With HSE06, we obtain for the (011) surface of C10H8CoN6O4S2 [P-1] (ending in half a plane of S over half a plane of CN, half a plane of Co, half a plane of CN, half a plane of S and HO, from the bulk band edges) an electron affinity (EA) of 4.24 eV. Calculations on N on O's site in In7GaO12 [C2/c] (site 8f at 0.1 0.13 0.74) with r2SCAN with HSE06 band edges yield a PL FWHM (300 K, hole capture, initial charge -1) of 0.51 eV. Calculations on the (100) Cd2ZnSe3 surface [Imm2, orthorhombic] (terminated by Cd2ZnSe3 over Cd2ZnSe3, from the bulk band edges) with HSE06 yield an ionization potential (IP) of 6.23 eV. Calculations on Fe substituting for In in YIn3S6 [P21/m, monoclinic] (site 2e at 0.98 0.25 0.7) with r2SCAN with HSE06 band edges (remark: further charges may be stable) yield a trap level Et − Ev (0/3+) of 0.41 eV, a trap depth Ec − Et (0/3+) of 1.57 eV, a trap level Et − Ev (-/0) of 1.90 eV and a trap depth Ec − Et (-/0) of 0.08 eV.